Computed values

mBEEF run on Ti5VC2N4 in Cm, W substituting for Ti (site 4 of 5), 1 in 15 finished: density of states within about 0.4 eV of the Fermi level = 0.393 states/eV per atom
r2SCAN+D3(BJ)-ATM run on InPd6Ti in P4/mmm, No. 123, neutral Pd vacancy (next to 2 In, 8 Pd and 2 Ti), supercell of 32 atoms finished: density of states within about 0.4 eV of the Fermi level = 0.406 states/eV per atom